{"compound": "Ge₆Hf₅Sc₅", "space_group": "Amm2, no. 38", "system": "face: (2 1 1)", "method": "r2SCAN meta-GGA", "weighted surface energy γ̄ (Wulff shape) [J/m²]": 1.70, "equilibrium crystal shape (ECS) flatness": 1.07, "elongation ratio of the Wulff shape": 1.04, "Wadell sphericity of the Wulff polyhedron": 0.95, "E_form (5 nm NP) [eV atom⁻¹]": -0.539, "area fraction of {211} facets in the Wulff shape [%]": 13}
{"compound": "Hf₃Te₄", "space_group": "C2/m, no. 12", "method": "r²SCAN+rVV10", "weighted surface energy γ̄ (Wulff shape) [J/m²]": 0.633, "Wulff area ratio A_{hkl}/A_total for the dominant form [%]": 45, "equilibrium crystal shape (ECS) flatness": 1.77, "elongation ratio of the Wulff shape": 1.12, "Wadell sphericity of the Wulff polyhedron": 0.83, "E_form (5 nm NP) [eV atom⁻¹]": -0.719}
{"compound": "orthorhombic perovskite InLaO₃", "method": "DFT (PBEsol)", "weighted surface energy γ̄ (Wulff shape) [J/m²]": 1.08, "Wulff area ratio A_{hkl}/A_total for the dominant form [%]": 60, "equilibrium crystal shape (ECS) flatness": 1.01, "elongation ratio of the Wulff shape": 1.04, "Wadell sphericity of the Wulff polyhedron": 0.93, "E_form (5 nm NP) [eV atom⁻¹]": -2.449}
{"compound": "Dy3SnSe2", "space_group": "P-3m1", "method": "r²SCAN+rVV10", "weighted surface energy γ̄ (Wulff shape) [J/m²]": 0.75, "Wulff area ratio A_{hkl}/A_total for the dominant form [%]": 98, "equilibrium crystal shape (ECS) flatness": 1.013, "elongation ratio of the Wulff shape": 1, "Wadell sphericity of the Wulff polyhedron": 0.81, "E_form (5 nm NP) [eV atom⁻¹]": -1.475}
{"compound": "N₅Ta₄", "space_group": "I4/m, no. 87", "system": "face: (1 1 0)", "method": "r2SCAN meta-GGA", "weighted surface energy γ̄ (Wulff shape) [J/m²]": 1.60, "Wulff area ratio A_{hkl}/A_total for the dominant form [%]": 60.5, "equilibrium crystal shape (ECS) flatness": 1.02, "elongation ratio of the Wulff shape": 1, "Wadell sphericity of the Wulff polyhedron": 0.83, "E_form (5 nm NP) [eV atom⁻¹]": -1.108}
{"compound": "Nb2W5", "space_group": "R-3m", "system": "face: (0 1 14)", "method": "r2SCAN meta-GGA", "weighted surface energy γ̄ (Wulff shape) [J/m²]": 3.34, "equilibrium crystal shape (ECS) flatness": 1, "elongation ratio of the Wulff shape": 1, "Wadell sphericity of the Wulff polyhedron": 0.96, "E_form (5 nm NP) [eV atom⁻¹]": 0.374, "area fraction of {0 1 14} facets in the Wulff shape [%]": 7}
{"compound": "PScTi", "space_group": "Pnma, no. 62", "method": "r²SCAN+rVV10", "weighted surface energy γ̄ (Wulff shape) [J/m²]": 1.85, "Wulff area ratio A_{hkl}/A_total for the dominant form [%]": 31, "equilibrium crystal shape (ECS) flatness": 1.064, "elongation ratio of the Wulff shape": 1, "Wadell sphericity of the Wulff polyhedron": 0.96, "E_form (5 nm NP) [eV atom⁻¹]": -1.001}
{"compound": "Ni₃Sr", "space_group": "R3̄m, no. 166", "method": "r2SCAN meta-GGA", "weighted surface energy γ̄ (Wulff shape) [J/m²]": 0.99, "Wulff area ratio A_{hkl}/A_total for the dominant form [%]": 41, "equilibrium crystal shape (ECS) flatness": 1.31, "elongation ratio of the Wulff shape": 1, "Wadell sphericity of the Wulff polyhedron": 0.90, "E_form (5 nm NP) [eV atom⁻¹]": 0.173}
{"compound": "face-centered cubic Au", "method": "r²SCAN+rVV10", "weighted surface energy γ̄ (Wulff shape) [J/m²]": 1.297, "Wulff area ratio A_{hkl}/A_total for the dominant form [%]": 44, "equilibrium crystal shape (ECS) flatness": 1, "elongation ratio of the Wulff shape": 1, "Wadell sphericity of the Wulff polyhedron": 0.96, "E_form (5 nm NP) [eV atom⁻¹]": 0.176, "measured": "mean surface energy = 1.35 J/m²"}
{"compound": "AlB2-type B₂Zr", "method": "r2SCAN meta-GGA", "weighted surface energy γ̄ (Wulff shape) [J/m²]": 3.08, "equilibrium crystal shape (ECS) flatness": 1, "elongation ratio of the Wulff shape": 1, "Wadell sphericity of the Wulff polyhedron": 0.94, "E_form (5 nm NP) [eV atom⁻¹]": -0.811}
{"compound": "Cs₂In₇Sb", "space_group": "P4mm, no. 99", "method": "r²SCAN+rVV10", "weighted surface energy γ̄ (Wulff shape) [J/m²]": 0.54, "Wulff area ratio A_{hkl}/A_total for the dominant form [%]": 20, "equilibrium crystal shape (ECS) flatness": 1.12, "elongation ratio of the Wulff shape": 1, "Wadell sphericity of the Wulff polyhedron": 0.97, "E_form (5 nm NP) [eV atom⁻¹]": -0.149}
{"compound": "InSSc₃", "space_group": "Pnma, no. 62", "method": "r²SCAN+rVV10", "weighted surface energy γ̄ (Wulff shape) [J/m²]": 1.29, "Wulff area ratio A_{hkl}/A_total for the dominant form [%]": 21, "equilibrium crystal shape (ECS) flatness": 1.048, "elongation ratio of the Wulff shape": 1.1, "Wadell sphericity of the Wulff polyhedron": 0.96, "E_form (5 nm NP) [eV atom⁻¹]": -0.862}